[HSE06 on r²SCAN geometries] amorphous In-Ga oxide (In:Ga = 1:5), O atom (bonded to 3 Ga at 1.85 to 1.98 Å), defect-free, quenched sample 8 (remark: such values missed their lab check; a learned potential made the glass): ¹⁷O C_Q = 5.42 MHz
[r²SCAN] amorphous indium gallium zinc oxide with an atomic ratio of In:Ga:Zn = 4:1:1, O atom (bonded to 4 In; 2.71 Å from the defect) at two interstitial H from a split H2 (charge 0; as one H on metal and a hydroxyl; the metals nearest to either H are In at 1.8 Å, In at 2.6 Å, In at 2.6 Å, In at 2.6 Å and In at 2.7 Å) (remark: such values missed their lab check; a learned potential made the glass): ¹⁷O C_Q = 1.73 MHz, quadrupole asymmetry parameter η = 0.50